- NbPd2 in Immm, -3% biaxial strain in the (100) plane: r2SCAN meta-GGA (remark: without LO-TO splitting) highest zone-center phonon 221 cm-1
- NbTi2Ru3 in P4/mmm: DFT (PBEsol) (remark: without LO-TO splitting) highest zone-center phonon 324 cm-1